First-principles data

We ran HSE on T′-La2CuO4 (space group I4/mmm) (-2.25% biaxial strain in the (100) plane, other dimensions held) and found that its near-Fermi-level density of states (DOS, window half-width ≈ 0.2 eV) is 0.083 states/eV per atom, its elastic strain energy is 14.36 meV per atom and its average in-plane stress (tensile positive) is -7.549 GPa.
When Zr2BaAs2 (space group I4/mmm) is calculated with r²SCAN, the basal-plane resistivity due to electron-phonon scattering at room temperature is 41.21 uOhm cm, the c-axis resistivity due to electron-phonon scattering at room temperature is 88.08 uOhm cm, the total EPC strength λ is 0.641 and the electron MFP at room temperature is 3.580 nm.
We ran GGA-PBEsol on K2InH5 (space group P4/mmm) and found that its CBM effective mass is 0.40 m₀.
We ran SCAN on Fr4ZnAs2 (space group R-3m) (remark: doubtful: it includes the strain energy of another functional's geometry) and found that its enthalpy of formation is -0.5 eV/atom.
When SnGeSi6 (space group Pm) is calculated with HISS, the calculated energy gap is 0.6 eV.
When Ga3AlN2As2 (space group Cmm2) is calculated with r²SCAN, the near-Fermi-level density of states (DOS, window half-width ≈ 0.2 eV) is 0.131 states/eV per atom.
When Al4S2TeSe3 (space group P1) is calculated with GGA-PBEsol, the static ε_r is 9.
When La2AsTe (space group R-3m) (+0.5% biaxial strain in the (11-20) plane) is calculated with GGA-PBEsol, the minimum optical phonon frequency ω_min at the Γ point (imaginary modes negative) is 99.47 cm^-1.
We ran r²SCAN on Mg6ZnAl (space group Pm-3) and found that its total EPC strength λ is 0.342 and its electron MFP at room temperature is 12.45 nm.
When Li2SiS3 (space group Cc) is calculated with LC-ωPBE, the atomic volume is 19 Å³ per atom.
When Zr2TiSe3S3 (space group P1) is calculated with rVV10 (remark: without LO-TO splitting), the highest phonon wavenumber at q = 0 (without LO–TO splitting) is 305 cm^-1.
We ran SevenNet-0 (machine-learned potential) on Pd2SrSiAs (space group I4mm) (fixed SrPd2SiP cell) and found that its minimum optical phonon frequency ω_min at the Γ point (imaginary modes negative) is 59.48 cm^-1.
When AlRh2Ta (space group P4/mmm) is calculated with WC+SOC, the near-Fermi-level density of states (DOS, window half-width ≈ 0.2 eV) is 0.515 states/eV per atom and the average Fermi velocity is 5.769 10⁵ m/s.
When ZnScGaSe3Te (space group P1) is calculated with SevenNet-l3i5 (machine-learned potential), the atomic volume is 29 Å³ per atom.
We ran SevenNet-l3i5 (machine-learned potential) on InZrLiCa (space group F-43m) and found that its atomic volume is 24 Å³ per atom.
We ran r²SCAN on NbCo2Si2 (space group I4/mmm) ((100)-plane biaxial strain: +1.6%) and found that its atomic volume is 13 Å³ per atom.